With PBEsol ΔSCF on r2SCAN+rVV10 geometries, we obtain for a C atom (in C2H6Al; bonded to 3 H and Al; one of 2 alike) of reacted AlMe3 (split into C2H6Al (on Si) and CH3 (on Si)) on unpassivated Si(111) surface in the 2×2 adatom–rest-atom structure (adsorbed at an areal density of 0.65/nm²) (remark: not checked against measurements; the real surface's full reconstruction is left out; other products may be lower) a ΔBE(C 1s) vs. C bonded to 3 H and Al in AlMe3(g) of -1.88 eV.
With r2SCAN ΔSCF on r2SCAN+rVV10 geometries, we obtain for a C atom (bonded to H and 2 C; one of 5 alike) of intact adsorbed aniline on amorphous Ta2O5 with 4.7 OH per nm² (coverage 0.79 per nm²) (remark: not checked against measurements; one small patch, and a learned potential made the glass; the surface is metastable, as it has a lower form) a carbon 1s core-level binding-energy shift relative to C bonded to H and 2 C in gaseous aniline, a mean over 5 such atoms of -0.43 eV, an initial-state part of the C 1s shift (relative to C bonded to H and 2 C in gaseous aniline, a mean over 5 such atoms) of 0.64 eV and a final-state (screening) part of the C 1s shift (relative to C bonded to H and 2 C in gaseous aniline, a mean over 5 such atoms) of -1.07 eV.
Calculations on a C atom (in C9H24HfN3; bonded to 2 H, N and C; one of 3 alike) of the adsorbed product of the step Hf(NEtMe)4 → Hf(NEtMe)3* + NEtMe* on clean α-quartz SiO2(0001), reconstructed with Si–O–Si bridges (adsorbed at an areal density of 0.70/nm²) with r2SCAN ΔSCF on r2SCAN+rVV10 geometries (remark: not checked against measurements; the product may have lower forms) yield a C 1s core-level shift with respect to C bound to 2 H, N and C in gaseous TEMAH of 0.13 eV, a ΔEIS(C 1s) relative to C bonded to 2 H, N and C in gaseous Hf(NEtMe)4 of 0.82 eV and a final-state part of the C 1s CLS vs. C bonded to 2 H, N and C in gas-phase TEMAH of -0.69 eV.
With HSE06 ΔSCF on r2SCAN+rVV10 geometries, we obtain for a C atom (in C6H18N3Si; bonded to 2 H and N, and to Si of the surface) of reacted SiH(NMe2)3 (split into C6H18N3Si (on N and Si) and H (on N)) on clean β-Si3N4(0001) slab (adsorbed at an areal density of 0.67/nm²) (remark: not checked against measurements; the surface is metastable, as it has a lower form; other products may be lower) a C 1s core-electron binding energy shift (ΔCEBE) from C attached to 3 H and one N in gaseous (Me2N)3SiH of -0.80 eV.